Calculated properties

r2SCAN gives rhombohedral Ni6ZnAl8 in R-3 an elastic constant C11 of 256 GPa, an elastic constant C12 of 94.2 GPa, an elastic constant C13 of 71.8 GPa, an elastic constant C33 of 307 GPa, an elastic constant C44 of 94.9 GPa and an elastic constant C14 of 0.0 GPa.
r2SCAN+rVV10 gives triclinic C18H28N4O2S2Si in P-1 an elastic constant C45 of 0.1 GPa, an elastic constant C46 of -1.9 GPa and an elastic constant C56 of 0.2 GPa.
r2SCAN predicts that orthorhombic LaPdPt in Imma has an elastic constant C44 of 57.8 GPa, an elastic constant C55 of 51.9 GPa and an elastic constant C66 of 33.3 GPa.
r2SCAN predicts that tetragonal Ni9Zn2Ga in P4/mmm has an elastic constant C11 of 252 GPa, an elastic constant C12 of 169 GPa, an elastic constant C13 of 169 GPa, an elastic constant C33 of 251 GPa, an elastic constant C44 of 127 GPa and an elastic constant C66 of 126 GPa.
r2SCAN+rVV10 gives monoclinic C13H14Cl2N2Zn in P2_1/m an elastic constant C44 of 1.5 GPa, an elastic constant C55 of 4.2 GPa, an elastic constant C66 of 5.1 GPa, an elastic constant C15 of -0.2 GPa, an elastic constant C25 of -2.6 GPa and an elastic constant C35 of 3.3 GPa.
r2SCAN gives NbS in Pnma an elastic constant C11 of 217 GPa, an elastic constant C12 of 81.7 GPa, an elastic constant C13 of 131 GPa, an elastic constant C22 of 206 GPa, an elastic constant C23 of 60.1 GPa and an elastic constant C33 of 219 GPa.
r2SCAN+rVV10 predicts that rhombohedral gallium(II) bromide in R3c has an elastic constant C11 of 21.0 GPa, an elastic constant C12 of 8.6 GPa, an elastic constant C13 of 9.0 GPa, an elastic constant C33 of 23.2 GPa, an elastic constant C44 of 3.5 GPa and an elastic constant C14 of 2.5 GPa.
r2SCAN+rVV10 predicts that monoclinic In2SiTe6 in C2/c has an elastic constant C46 of 6.2 GPa.
r2SCAN+U gives monoclinic YFeGe2O7 in C2/m an elastic constant C46 of -28.6 GPa.
r2SCAN predicts that Ge7Si25 in P1 has an elastic constant C44 of 79.2 GPa, an elastic constant C55 of 79.3 GPa, an elastic constant C66 of 50.9 GPa, an elastic constant C14 of 0.0 GPa, an elastic constant C15 of -0.1 GPa and an elastic constant C16 of 0.1 GPa.
r2SCAN+U gives rhombohedral FeGaF6 in R-3 an elastic constant C11 of 79.0 GPa, an elastic constant C12 of -22.9 GPa, an elastic constant C13 of 31.8 GPa, an elastic constant C33 of 126 GPa, an elastic constant C44 of 65.8 GPa and an elastic constant C14 of -29.7 GPa.
r2SCAN predicts that tetragonal Y2MgAu4Al3 in P-4m2 has an elastic constant C11 of 139 GPa, an elastic constant C12 of 70.2 GPa, an elastic constant C13 of 88.1 GPa, an elastic constant C33 of 143 GPa, an elastic constant C44 of 31.2 GPa and an elastic constant C66 of 31.1 GPa.
r2SCAN gives monoclinic yttrium pentaborate in P2_1/c an elastic constant C11 of 266 GPa, an elastic constant C12 of 58.0 GPa, an elastic constant C13 of 38.5 GPa, an elastic constant C22 of 139 GPa, an elastic constant C23 of 48.8 GPa and an elastic constant C33 of 173 GPa.
r2SCAN gives monoclinic V6Cr2Ga in C2/m an elastic constant C11 of 211 GPa, an elastic constant C12 of 103 GPa, an elastic constant C13 of 73.9 GPa, an elastic constant C22 of 218 GPa, an elastic constant C23 of 70.0 GPa and an elastic constant C33 of 186 GPa.
r2SCAN gives tetragonal Sc4TiN4 in I4/m an elastic constant C16 of -21.0 GPa.
r2SCAN+rVV10 predicts that rhombohedral SrCa8Bi6 in R-3 has an elastic constant C15 of 2.6 GPa.
r2SCAN predicts that monoclinic ordered Zr0.5Ti0.5Sb in P2_1 has an elastic constant C11 of 207 GPa, an elastic constant C12 of 59.2 GPa, an elastic constant C13 of 59.2 GPa, an elastic constant C22 of 209 GPa, an elastic constant C23 of 58.8 GPa and an elastic constant C33 of 208 GPa.
r2SCAN gives hexagonal YPd3 in P6_3/mmc an elastic constant C11 of 201 GPa, an elastic constant C12 of 99.2 GPa, an elastic constant C13 of 99.8 GPa, an elastic constant C33 of 219 GPa and an elastic constant C44 of 38.9 GPa.
r2SCAN predicts that orthorhombic CaGa2Se2S2 in Cccm has an elastic constant C11 of 120 GPa, an elastic constant C12 of 19.9 GPa, an elastic constant C13 of 16.9 GPa, an elastic constant C22 of 63.1 GPa, an elastic constant C23 of 17.4 GPa and an elastic constant C33 of 70.3 GPa.
r2SCAN predicts that cubic Mg7Ti in Fm-3m has an elastic constant C11 of 55.0 GPa, an elastic constant C12 of 39.0 GPa and an elastic constant C44 of 43.1 GPa.
r2SCAN predicts that tetragonal Y2Rh2Pd in P4/mbm (remark: elastically unstable) has an elastic constant C11 of 134 GPa, an elastic constant C12 of 141 GPa, an elastic constant C13 of 90.6 GPa, an elastic constant C33 of 155 GPa, an elastic constant C44 of 36.6 GPa and an elastic constant C66 of 34.5 GPa.
r2SCAN gives 2-manganese tetraphosphide in P-1 an elastic constant C45 of 3.7 GPa, an elastic constant C46 of 8.5 GPa and an elastic constant C56 of -2.5 GPa.
r2SCAN predicts that monoclinic ScTa2NbC4 in P2/m has an elastic constant C46 of 26.2 GPa.
r2SCAN gives monoclinic TiSn2V2S6 in C2/m an elastic constant C11 of 107 GPa, an elastic constant C12 of 19.1 GPa, an elastic constant C13 of 23.7 GPa, an elastic constant C22 of 115 GPa, an elastic constant C23 of 39.3 GPa and an elastic constant C33 of 119 GPa.
r2SCAN predicts that monoclinic Co2Ni2Ir5 in C2/m has an elastic constant C11 of 403 GPa, an elastic constant C12 of 226 GPa, an elastic constant C13 of 236 GPa, an elastic constant C22 of 416 GPa, an elastic constant C23 of 199 GPa and an elastic constant C33 of 405 GPa.
r2SCAN+rVV10 predicts that orthorhombic silicon monoselenide in Cmc2_1 has an elastic constant C11 of 152 GPa, an elastic constant C12 of 17.3 GPa, an elastic constant C13 of 2.8 GPa, an elastic constant C22 of 27.3 GPa, an elastic constant C23 of 6.7 GPa and an elastic constant C33 of 102 GPa.
r2SCAN gives CaCrO4 in Cmcm an elastic constant C11 of 125 GPa, an elastic constant C12 of 24.1 GPa, an elastic constant C13 of 53.8 GPa, an elastic constant C22 of 49.1 GPa, an elastic constant C23 of 23.3 GPa and an elastic constant C33 of 80.6 GPa.
r2SCAN predicts that HfZrFe2 in P4/mmm has an elastic constant C11 of 274 GPa, an elastic constant C12 of 76.6 GPa, an elastic constant C13 of 66.6 GPa, an elastic constant C33 of 287 GPa, an elastic constant C44 of 51.4 GPa and an elastic constant C66 of 58.6 GPa.
r2SCAN predicts that YIrAl11 in C2/m has an elastic constant C11 of 179 GPa, an elastic constant C12 of 67.3 GPa, an elastic constant C13 of 74.9 GPa, an elastic constant C22 of 191 GPa, an elastic constant C23 of 81.9 GPa and an elastic constant C33 of 125 GPa.
r2SCAN+rVV10 predicts that Cu2MoO4(SeO3) in P21/c has an elastic constant C46 of -13.7 GPa.
r2SCAN gives NiCu in P-6m2 an elastic constant C11 of 316 GPa, an elastic constant C12 of 159 GPa, an elastic constant C13 of 107 GPa, an elastic constant C33 of 348 GPa and an elastic constant C44 of 52.2 GPa.
r2SCAN gives tetragonal Ni6GeSb in P4/mmm an elastic constant C11 of 297 GPa, an elastic constant C12 of 150 GPa, an elastic constant C13 of 153 GPa, an elastic constant C33 of 292 GPa, an elastic constant C44 of 98.0 GPa and an elastic constant C66 of 96.3 GPa.